Computed values

At the rVV10 level, In₂Ga₆AsSe₇ in P1, no. 1 (pair in the close arrangement) shows a calculated gap between filled and empty levels of 0.000 eV. According to hybrid DFT (HSE06), neutral Si on the Zn site (Si_{Zn}) in Zn₂Si₃O₈ in C2/m, no. 12 (periodic cell with 26 atoms) has a calculated gap between filled and empty levels of 2.792 eV. At the DFT (PBEsol) level, Sn substituting for Ga (Sn_{Ga}) (site 2 of 3) in Ga₅AlSb₆ in Pmm2, no. 25 (1 in every 10 substituted) shows a calculated gap between filled and empty levels of 0.000 eV. According to DFT-LDA, a neutral Si vacancy (next to 1 C) in Sn2Si2CGe3 in Cmm2 (32-atom cell) has a calculated gap between filled and empty levels of 0.000 eV. At the r2SCAN0 level, P substituting for O (P_{O}) (site 3 of 5) in monoclinic Sc₂O₃ (1 in every 27 substituted) shows a calculated gap between filled and empty levels of 2.467 eV, a net spin moment of the cell of 1 μB and a largest spin moment on one atom of 0.446 μB. At the SOGGA level, HgB₂₄P₁₀As₁₀Sb₅ in C2, no. 5 (remark: doubtful: the moment doesn't fit the electron count, so bands are partly filled on this k-mesh) shows a calculated gap between filled and empty levels of 0.000 eV. At the DFT (PBEsol) level, Sn substituting for Bi (Sn_{Bi}) in Ba₅Bi₂O₂ in C2/m, no. 12 (1 in every 8 substituted) shows a calculated gap between filled and empty levels of 0.133 eV. According to B3LYP, F substituting for O (F_{O}) (site 1 of 3) in Mg₃MnO₄ in Pmmm, no. 47 (1 in every 16 substituted) has a calculated gap between filled and empty levels of 0.000 eV. At the GFN1-xTB (tight binding) level, SiGe in R3, no. 146 shows a calculated gap between filled and empty levels of 0.000 eV. According to TM, W9MoSi17 in C2 has a calculated gap between filled and empty levels of 0.000 eV. At the OFR2 level, Hg₂ZnSe₃ in P3m1, no. 156 shows a calculated gap between filled and empty levels of 0.000 eV. At the rVV10 level, neutral S on the Sb site (S_{Sb}) (next to 3 S and 3 Te) in Ge₂Sb₄S₃Te₅ in Cm, no. 8 (periodic cell with 42 atoms) shows a calculated gap between filled and empty levels of 0.000 eV.